Simulation summary

ScNi3B2 (space group Imma, no. 74), neutral Ni vacancy (V_Ni) (4-fold site), 36-atom supercell by HSE06 hybrid DFT -> electronic density of states near the Fermi level (within about 0.4 eV) 0.333 states/eV per atom